DFT results

hexagonal B2 Lu3 Ni7 (space group P6$_3$/mmc, #194), DFT-r2SCAN optimised crystal structure by LAK -> product ρλ of resistivity and mean free path (constant mean free path, along a) 24.7 ×10⁻¹⁶ Ω m², product ρλ of resistivity and mean free path (constant mean free path, along c) 11.7 ×10⁻¹⁶ Ω m², product ρλ of resistivity and mean free path (constant mean free path, from the conductivity's mean over directions) 18.0 ×10⁻¹⁶ Ω m²
polar o-phase (Pca21) Hf$_{0.5}$Zr$_{0.5}$O$_2$ (001) film with 6 layers of metal ions and vacuum on both sides, polar axis c, Hf and Zr in alternate planes, 1×2 cell, with 2 × (OH⁻ added on the positive face and H⁺ added on the negative face), doped with 1 Ti for Hf per 53 Å² cell, dopants in the middle layers by one-shot HSE06 on r2SCAN+rVV10 orbitals and geometries (remark: not checked against measurements; sensitive to the arrangement of H; the k-mesh can miss a band edge) -> ionisation energy (polarization's positive face) 7.64 eV, ionisation energy (polarization's negative face) 6.55 eV, electron affinity (polarization's positive face) 2.40 eV, electron affinity (polarization's negative face) 1.31 eV, calculated band gap (counting any surface states) 5.2 eV
the gas-phase dissociative ionization e⁻ + InH3(SMe2) → InH3 + Me2S⁺ + 2 e⁻ by B2GP-PLYP-D3(BJ)//ωB97X-D3(BJ) (remark: not checked against measurements) -> thermochemical threshold energy at 0 K 9.22 eV
monoclinic Al7 B1 N8 (space group Cm, #8), Na on the B site (Na$_\text{B}$), ordered alloy by HSE06 -> highest stable charge 1 e, lowest stable charge -2 e
methylated amorphous SiO$_2$ as a model for SiOCH, with 2.8 Si–CH$_3$ nm⁻² and 1.4 OH nm⁻², reaction Mo(C6H6)2 → Mo(C6H6)* + C6H6, A = 1.45 nm² per cell by optB88-vdW//r2SCAN+rVV10 (remark: not checked against measurements; a structure isn't fully relaxed; one patch of a glass that a learned potential made; the slab may have a lower form) -> reaction energy (from the separated reactants to the separated products) 1.97 eV
tetragonal (P42/nmc) Hf0.5Zr0.5O2 with Sr on 3.12% of the cation sites and compensating vacancies on 1.56% of the O sites, clamped to the polar phase's (111) plane at +1% biaxial strain, in its own lowest orientation, one quasi-random Zr16Hf15SrO63 cell by LDA (remark: the same calculation in r2SCAN+rVV10 missed its lab check; the tetragonal cell is distorted, and is tetragonal only on average) -> mean static permittivity (at fixed strain) 42.5, static permittivity normal to the film (at fixed strain, with its fourfold axis at about 55° to the film's normal) 34.1, lowest principal static permittivity (at fixed strain) 21.7, middle principal static permittivity (at fixed strain) 42.2, highest principal static permittivity (at fixed strain) 63.5
surface reaction CH$_2$CCH_ads → CH$_2$C_ads + CH_ads over Ir(111) by optB88-vdW//rev-vdW-DF2 (remark: the same calculation in rev-vdW-DF2 missed its lab check) -> activation barrier from the adsorbed reactant 0.85 eV
second transition state in the aqueous oxidation of the Si-Si bond of Si(OH)3-SiH3 (a cluster model of silicon) by H2O2, 4 further explicit waters, etchant at 1 mol/L, multistep oxidation; at this point: Si-O forms, Si-Si breaks, O-O breaks and 2 H transfers by B3LYP-D4/C-PCM -> Si-Si distance (bond to the leaving group) 2.460 Å, magnitude of the imaginary frequency 437 cm-1
Ti(HN(CH3)2)(N(CH3)2)(NH2)Cp adsorbed on N/Ti-terminated TiN(100) by optB88-vdW//rev-vdW-DF2 (remark: the same calculation in rev-vdW-DF2 missed its lab check) -> formation energy (against Ti(s), CH4(g), NH3(g) and H2(g)) 5.32 eV
cubic cobalt disilicide (CoSi$_2$) (space group Fm-3m, #225), native Si interstitial (Si$_\text{i}$), with one Co atom displaced off-site by PBEsol + dilute-defect thermodynamics (remark: not checked against measurements) -> effective formation energy at low temperature (stoichiometric crystal) 1.26 eV
antisite Si (Zr site, 1.1 Å deep) in Si-terminated ZrSi$_2$(021), axes c < a < b by BEEF-vdW on rescaled rev-vdW-DF2 geometries (remark: the same calculation in rev-vdW-DF2 missed its lab check on pure metals; reference state: metastable, as a structure with a displaced host atom lies lower) -> segregation energy (from the like site 4.6 Å deep, negative if this site is favored) -1.31 eV
m-hafnium dioxide, Zr–N defect pair (Zr$_\text{Hf}$–N$_\text{i}$), charge state -1, 3-fold coordinated O site, C1 symmetry by r2SCAN -> bond length N-O (at the defect) 1.502 Å, net spin moment 0 μB
gaseous NHCl2, name: dichloroamine by ωB97M-V//ωB97X-D3(BJ) -> Cl 3p share of the orbital emptied by vertical ionization 54 %, N 2p share of the orbital emptied by vertical ionization 38 %, N 2s share of the orbital emptied by vertical ionization 6 %, root-mean-square radius of the orbital emptied by vertical ionization 1.6 Å
adsorbate-free Mo(110), O atom (in C4O4W; bonded to C and W) of the adsorbed product of the step W(CO)5* → W(CO)4* + CO* (earlier: W(CO)6 dissociates at its bond to CO), surface concentration Γ = 0.89 nm⁻² by RPBE ΔSCF on r2SCAN+rVV10 geometries (remark: its lab check passed, but had no case like this; the product may have lower forms) -> core-level O 1s binding energy (from the Fermi level, calibrated to one measured line) 531.08 eV
two-atom system of uncharged Ne and Au in free space, pair energy minus the sum of the isolated-atom energies, lowest state found by scalar-relativistic Hartree-Fock (remark: not checked against measurements) -> interaction energy (2 Å apart) 1.702 eV, interaction energy (2.2 Å apart) 0.905 eV, interaction energy (2.4 Å apart) 0.495 eV, interaction energy (2.6 Å apart) 0.277 eV, interaction energy (2.8 Å apart) 0.157 eV
1 ML H(fcc)/Ru(0001), N atom (in C10H31N5Ta, which has no bond to the surface; bonded to 2 C and Ta; N-C 1.45 Å, N-Ta 1.99 Å; one of 3 alike) of reacted Ta(NMe2)5 (turned into C10H31N5Ta (with H from the slab, with no bond to the surface)), surface concentration Γ = 0.99 nm⁻² by PBEsol ΔSCF on r2SCAN+rVV10 geometries (remark: not checked against measurements; other products may be lower; the hole is probably overscreened in this small cell; a charge-transfer final state, so the main line may lie higher) -> core-level N 1s binding-energy shift (relative to N bonded to 2 C and Ta in gaseous Ta(NMe2)5, the mean over its unlike such atoms, after adding the adsorbate-free surface's work function) 2.06 eV
the gas-phase dissociative ionization e⁻ + Nb(NMe2)5 → Nb(NMe2)4⁺ + NMe2 + 2 e⁻ by r2SCAN-D4//ωB97X-D3(BJ) (remark: not checked against measurements) -> thermochemical threshold energy at 0 K 6.82 eV
NH3 adsorbed on hydroxylated monoclinic ZrO2(-111), with 4.5 bridging OH per nm², coverage 0.75 per nm², intact by ωB97M-V//r2SCAN+rVV10 (remark: not checked against measurements; a bond of the surface opens) -> adsorption energy (negative if bound) -1.26 eV
bare Ru(0001) as against amorphous SiO$_2$ with 4.1 × 10¹⁴ OH/cm², initial uptake of tricarbonyl(trimethylenemethane)ruthenium after the inhibitor acetylacetone (enol) (100 Pa; a layer with a one-molecule gap in each cell wherever it stays), under 10 Pa of precursor by transition-state theory on rev-vdW-DF2//r2SCAN+rVV10 (no better than guessing on published processes) (remark: this method missed its lab check on sticking probabilities; first steps on ideal surfaces, not a film's selectivity; one patch of a glass that a learned potential made; the limits are for a further step that takes 1 s or no time; the reference surface relaxed to a lower form; the slab has a lower form; this approach missed its lab check on selectivity; uptake on Ru(0001) is rough) -> lower limit of log10 of the uptake rate on Ru(0001) over that on SiO2 (250 °C) 6.0, lower limit of log10 of the uptake rate on Ru(0001) over that on SiO2 (350 °C) 5.2, upper limit of log10 of the uptake rate on Ru(0001) over that on SiO2 (250 °C) 8.4, upper limit of log10 of the uptake rate on Ru(0001) over that on SiO2 (350 °C) 9.2
aqueous complexation reaction Cu(H$_2$O)$_4$⁺ + CH$_3$O$_3$S⁻ = Cu(CH$_3$O$_3$S)(H$_2$O)$_3$⁰ + H$_2$O, ligand, in any protonation state: methanesulfonate by ωB97M-V/SMD//B3LYP-D4 with 12 explicit outer waters plus a DLPNO-CCSD(T) correction found without them (remark: the same calculation in ωB97M-V/SMD missed its lab check; the method's mean absolute error on like measurements is 2.3 log units) -> log10 of the binding constant at 25 °C 0.2
amorphous Ga2O3, O atom (bonded to 3 Ga at 1.83 to 2.11 Å), defect-free, quenched sample 1 by r2SCAN with semicore states (remark: such values missed their lab check; a learned potential made the glass) -> quadrupole coupling C_Q of ¹⁷O 4.97 MHz
P42/nmc tetragonal ZrO$_2$, Er on 6.25% of cation sites, compensating O vacancies on 1.56% of O sites, polar-phase (001) in-plane lattice, ε$_∥$ = 0%, this phase in its lowest-energy epitaxial orientation, single quasirandom Zr$_{30}$Er$_2$O$_{63}$ supercell by r2SCAN+rVV10 (remark: not checked against measurements; 4f levels left out) -> calculated band gap (counting any defect levels) 4.5 eV
amorphous InGaZnO4 (cooled at 3 K/ps), O atom (bonded to 1 In, 1 Ga and 1 Zn at 1.81 to 2.09 Å), defect-free, quenched sample 3 by r2SCAN (remark: such values missed their lab check; a learned potential made the glass) -> quadrupole coupling C_Q of ¹⁷O 4.92 MHz, field-gradient asymmetry η 0.63
In$_2$O$_3$ with an amorphous structure, In atom (bonded to 6 O; 3.84 Å from the defect) at an O vacancy (charge 0; the missing O was bonded to 3 In; nearest metals In at 1.9 Å, In at 2.4 Å, In at 3.1 Å, In at 3.7 Å and In at 3.8 Å) by LAK on r2SCAN geometries (remark: such values missed their lab check, which had only other elements; a learned potential made the glass; the structure isn't a minimum in HSE06; it may ionize in a larger cell; includes a lasting rearrangement of the glass) -> quadrupole coupling C_Q of ¹¹⁵In 60 MHz
amorphous indium zinc oxide with an atomic In:Zn ratio of 1:1, O atom (bonded to 2 In and 2 Zn; 3.06 Å from the defect) at an O vacancy (charge +2; the missing O was bonded to 4 In; nearest metals In at 2.1 Å, In at 2.3 Å, In at 2.3 Å, In at 2.6 Å and Zn at 3.0 Å) by r2SCAN (remark: not checked against measurements; a learned potential made the glass; without the cell's charged background, about 0.2 eV higher per unit of positive charge; with the core hole its sign may differ) -> initial-state O 1s binding-energy shift (relative to its element's mean in the defect-free film) 0.21 eV, initial-state O 1s binding-energy shift (relative to the same atom without the defect) 0.19 eV
4H-carborundum (space group P6$_3$mc, #186), B interstitial defect (B$_\text{i}$), net magnetization 0 μB (q = +3), 1 μB (q = +2), metastable geometry for q = +2 by HSE06 (remark: one vibration describes it poorly; such barriers missed their lab check, and real ones can be far lower) -> classical capture barrier from the configuration-coordinate curves (hole capture at charge +2) 0.18 eV
amorphous Si$_3$N$_4$, surface groups: 4.3 NH$_2$/nm² + 4.3 NH/nm², reaction N-H* + MoCl5 → N-MoCl4* + HCl at a full inhibitor layer of 2,2,6,6-tetramethyl-3,5-heptanedione (enol) (bound by Hthd + NH2* → C11H19O2* + NH3; 1.7 per nm²), less one molecule per cell,, A = 1.16 nm² per cell by r2SCAN+rVV10 (remark: not checked against measurements; its edge-sharing tetrahedra may be unusually reactive; one patch of a glass that a learned potential made; the reference layer relaxed to a lower form; the slab has a lower form) -> reaction energy (from the separated reactants to the adsorbed products) -1.29 eV, reaction energy (from the separated reactants to the separated products) -0.22 eV
an extra Ru atom in organosilicate glass (SiCOH) with one methyl group to each Si, charge +1, Fermi level at mid-gap, mean over cells' lowest sites by DD-PBE0 on r2SCAN geometries (remark: not checked against measurements; the glass is a bond-switching model; this method may prefer other sites) -> solution energy (against a free Ru atom) -0.73 eV
diamond cubic elemental silicon (space group Fd-3m, #227), Al–Ga defect pair (Al$_\text{Si}$–Ga$_\text{Si}$), lowest-energy configuration for each charge state by HSE06 (remark: the pair may not be bound) -> lowest principal value of the elastic dipole (positive if it expands the crystal) (charge -2, Fermi level at the valence band top) 5.0 eV, middle principal value of the elastic dipole (positive if it expands the crystal) (charge -2, Fermi level at the valence band top) 5.3 eV, highest principal value of the elastic dipole (positive if it expands the crystal) (charge -2, Fermi level at the valence band top) 5.3 eV
orthorhombic La2 Sn5 (space group Cmmm, #65), at the r2SCAN equilibrium geometry, lattice constants ordered a < c < b by r2SCAN -> ballistic conductance per area (across the (111) plane) 0.302 ×10¹⁵ S/m²
AlSb (space group F-43m), O on Sb's site, charge -1, O relaxed off the site, no free-carrier scattering, 1e20 defects/cm³ by PBEsol (partly with r2SCAN force constants) + T-matrix and Boltzmann transport (remark: the same calculation in r2SCAN missed its lab check on dopants that give free carriers; the defect's scattering is probably a little low) -> mean phonon-defect scattering rate from the force-constant change alone (0.5 THz) 0.74 ns⁻¹, mean phonon-defect scattering rate from the force-constant change alone (1 THz) 30 ns⁻¹, mean phonon-defect scattering rate from the force-constant change alone (1.5 THz) 74 ns⁻¹, mean phonon-defect scattering rate from the force-constant change alone (2 THz) 110 ns⁻¹, mean phonon-defect scattering rate from the force-constant change alone (3 THz) 140 ns⁻¹
two-atom system of uncharged Cd and Re in free space, lowest electronic state found, head-on collision, vs. center-of-mass energy by scalar-relativistic r2SCAN (remark: not checked against measurements; lacks spin-orbit coupling, which matters here) -> distance of closest approach (at 1 eV) 2.292 Å, distance of closest approach (at 3 eV) 2.079 Å, distance of closest approach (at 10 eV) 1.802 Å, distance of closest approach (at 30 eV) 1.528 Å, distance of closest approach (at 100 eV) 1.226 Å